{"formula": "Ba2N2At", "sg": "#15", "case": "(0 1 0)-oriented surface, d_slab = 6.6 Å", "xc": "rev-vdW-DF2", "remark": "doubtful: it includes the strain energy of another functional's geometry", "surface energy [J/m²]": 0.51}
{"formula": "Ti2Ir3Sn2", "sg": "R3m", "case": "(11-20) surface, 11.0 Å film", "xc": "PET-OMat-S (machine-learned potential)", "surface energy [J/m²]": 1.35}
{"formula": "LiVF4 (lithium vanadium fluoride)", "sg": "#65", "case": "(1 0 0)-oriented surface, d_slab = 9.6 Å", "xc": "GGA-PBEsol", "surface energy [J/m²]": 1.71}
{"formula": "AgIn3", "sg": "P-6m2", "case": "(11-20) surface, 8.1 Å film", "xc": "r2SCAN+D3(BJ)", "remark": "doubtful: the cells may differ in a second way, such as a distortion that only some of them made, so their differences needn't come from the stated change", "surface energy [J/m²]": 0.52}
{"formula": "intermetallic Au3AgZn4", "sg": "#166", "case": "(11-20)-oriented surface, d_slab = 4.4 Å", "xc": "WC", "remark": "doubtful: it includes the strain energy of another functional's geometry", "surface energy [J/m²]": 1.27}
{"formula": "A-type yttrium sesquioxide", "case": "(10-11)-oriented surface, d_slab = 16.6 Å", "xc": "r2SCAN+D3(BJ)", "surface energy [J/m²]": 2.31, "expt.": "Y2O3 (cubic, Ia-3): mean surface energy = 1.66 J/m² (surface enthalpy)"}
{"formula": "intermetallic PdAg3", "sg": "#59", "case": "(1 0 0)-oriented surface, d_slab = 4.7 Å", "xc": "GGA-PBEsol", "surface energy [J/m²]": 1.15}
{"formula": "Pd2AuSi4 (palladium gold silicide)", "sg": "#166", "case": "(10-11)-oriented surface, d_slab = 10.0 Å", "xc": "HSE06 hybrid DFT", "remark": "doubtful: it includes the strain energy of another functional's geometry", "surface energy [J/m²]": 0.86}
{"formula": "intermetallic SrSn4", "sg": "#63", "case": "(1 1 0)-oriented surface, d_slab = 9.1 Å", "xc": "GGA-PBEsol", "surface energy [J/m²]": 0.55}
{"formula": "intermetallic Mg4CuZn", "sg": "#97", "case": "(1 0 0)-oriented surface, d_slab = 13.1 Å", "xc": "mBEEF", "remark": "doubtful: it includes the strain energy of another functional's geometry", "surface energy [J/m²]": 1.01}
{"formula": "intermetallic AgCu6", "sg": "#71", "case": "(1 0 0)-oriented surface, d_slab = 5.3 Å", "xc": "PET-OMat-S (machine-learned potential)", "surface energy [J/m²]": 1.48}
{"formula": "NiAs-type BaO", "sg": "P63/mmc", "case": "(10-10) surface, 13.0 Å film", "xc": "HISS", "remark": "doubtful: it includes the strain energy of another functional's geometry", "surface energy [J/m²]": 0.68}